DFT results

Q: What does DFT-PBEsol give for hexagonal CdS (uniaxial [11-20] strain of +1%)?
A: The cell length a is 4.125 Å, the lattice parameter c is 6.704 Å, the ρ is 4.821 g/cm3, the nearest-neighbor distance averaged over all atoms is 2.526 Å, the d_min(S–first shell) is 2.526 Å and the maximum first-shell bond length around sulfur is 2.532 Å.
In the lab, unstrained CdS (greenockite, hexagonal, P63mc) shows a density of 4.82 g/cm³. In the lab, unstrained CdS (wurtzite, P63mc) shows a = 4.135, c = 6.749 Å (from (10-10) surface unit mesh, LEED intensity analysis).

Q: What does DFT-r2SCAN give for B-Ta2O5 [C2/c] (+2.25% (010) biaxial strain, out-of-plane dimension fixed)?
A: The nearest-neighbor distance averaged over all atoms is 1.903 Å, the d_min(O–first shell) is 1.846 Å and the maximum first-shell bond length around oxygen is 2.175 Å.

Q: What does DFT-PBEsol give for InGaAsSb [Pm]?
A: The ρ is 5.581 g/cm3, the nearest-neighbor distance averaged over all atoms is 2.569 Å, the cell length a is 6.102 Å, the b-axis lattice constant is 4.304 Å, the lattice parameter c is 8.638 Å and the β angle of the conventional unit cell is 90.04 degrees.

Q: What does DFT-PBE give for Nb4BPTe2 [P-3m1] (+0.75% biaxial strain in the (0001) plane)?
A: The strain perpendicular to the (0001) plane is -0.836 %.